Crystal  Space group  Case  Functional  Remark  Result
GaAs  F-43m  under a constant hydrostatic tension of 2 GPa, in tension along [111], other stresses relaxed, stress and strain counted from the hydrostatic state  DFT-r2SCAN  on a coarse k-mesh that may miss the band edges  band-gap energy at the highest point of the r2SCAN stress–strain curve 0.00 eV
Si  Fd-3m  ordered alloy with Ge substituting for 1 of 16 Si atoms, neutral Si15Ge supercell, space group F-43m, uniaxial tension along [111], all other stress components relaxed  DFT-r2SCAN  on a k-mesh that may miss the band edges  computed E_LUMO − E_HOMO at tensile strain ε = 0% (0 in case of carrier doping by the impurity) 0.73 eV; computed E_LUMO − E_HOMO at tensile strain ε = 1% (0 in case of carrier doping by the impurity) 0.69 eV; computed E_LUMO − E_HOMO at tensile strain ε = 2.5% (0 in case of carrier doping by the impurity) 0.61 eV; computed E_LUMO − E_HOMO at tensile strain ε = 5% (0 in case of carrier doping by the impurity) 0.45 eV; computed E_LUMO − E_HOMO at tensile strain ε = 7.5% (0 in case of carrier doping by the impurity) 0.32 eV; computed E_LUMO − E_HOMO at tensile strain ε = 10% (0 in case of carrier doping by the impurity) 0.22 eV
cubic C  Fd-3m  triaxial tension, σ_1 = σ_2 = σ_3  HSE06 on r2SCAN geometries  on a coarse k-mesh that may miss the band edges  band-gap energy at the highest point of the r2SCAN stress–strain curve 4.11 eV
cubic Ge  Fd-3m  under equibiaxial tensile strain in the (111) plane, relaxed along the normal  DFT-r2SCAN  on a k-mesh that may miss the band edges  computed bandgap under a biaxial strain of 0% 0.31 eV; computed bandgap under a biaxial strain of 0.8% 0.12 eV; computed bandgap under a biaxial strain of 2% 0.00 eV; computed bandgap under a biaxial strain of 4% 0.00 eV; computed bandgap under a biaxial strain of 6% 0.00 eV; computed bandgap under a biaxial strain of 8% 0.00 eV
hexagonal Ga1 N1  P63mc  wurtzite, (11-22)[11-2-3] shear, all other stress components relaxed  HSE06 on r2SCAN geometries  on a coarse k-mesh that may miss the band edges  band-gap energy at the highest point of the r2SCAN stress–strain curve 2.66 eV
cubic In1 P1  F-43m  (001)[110] shear loading, all other σ_ij = 0  HSE06 on r2SCAN geometries  on a coarse k-mesh that may miss the band edges  band-gap energy at the highest point of the r2SCAN stress–strain curve 0.00 eV
Al1 N1  P63mc  ordered alloy with Ga substituting for 1 of 8 Al atoms, wurtzite-type, uncharged Al7GaN8 cell in space group P3m1, under pure shear stress along [-12-10] on (10-10), remaining stresses relaxed  HSE06 on r2SCAN geometries  on a coarse k-mesh that may miss the band edges  energy gap E_g at the strain where the r2SCAN stress is largest (top of the filled states to bottom of the empty states, vanishing if the solute adds free electrons or holes) 4.25 eV
Σ27 (115)[1-10] symmetric tilt grain boundary in rock-salt MgO  -  -  DFT-r2SCAN  from thin grains and few k-points, so it can be tenths of an eV off; the two grains' band edges are offset, which narrows the gap  computed E_gap 3.86 eV
cubic Ga1 P1  F-43m  [110] tensile deformation with full transverse and shear relaxation  DFT-r2SCAN  on a k-mesh that may miss the band edges  computed band-gap energy at 0% tensile elongation 1.85 eV; computed band-gap energy at 1% tensile elongation 1.76 eV; computed band-gap energy at 2.5% tensile elongation 1.58 eV; computed band-gap energy at 5% tensile elongation 1.26 eV; computed band-gap energy at 7.5% tensile elongation 0.97 eV; computed band-gap energy at 10% tensile elongation 0.74 eV
HfO2  P21/c  baddeleyite structure, axes a < b < c, β = 100°, in shear on (101) along [010], other stresses relaxed  DFT-r2SCAN  on a k-mesh that may miss the band edges  computed energy gap E_g at a shearing strain of 0% 4.55 eV; computed energy gap E_g at a shearing strain of 1.4% 4.55 eV; computed energy gap E_g at a shearing strain of 3.5% 4.55 eV; computed energy gap E_g at a shearing strain of 7% 4.57 eV; computed energy gap E_g at a shearing strain of 10.5% 4.63 eV; computed energy gap E_g at a shearing strain of 14% 4.77 eV
β-Ga2O3 (-111)-TB  -  -  DFT-r2SCAN  from thin grains and few k-points, so it can be tenths of an eV off  computed E_gap 2.64 eV